Task: estimate the WC result for SnGeSSe [P21/m] (+2% biaxial strain in the (001) plane).
Answer: calculated band gap 0.9 eV

Q: What does PBEsol give for RhCu4Al5 [C2/m] (+1.5% biaxial strain in the (010) plane)?
A: The volume is 14 Å³ per atom.

Task: estimate the PBEsol result for SnGe4Te5 [C2/m].
Answer: volume 27 Å³ per atom

Q: What does r2SCAN give for YAlCO [No. 166] (-1.6% [11-20] uniaxial strain) (remark: doubtful)?
A: The mean electron effective mass is 0.39 electron masses.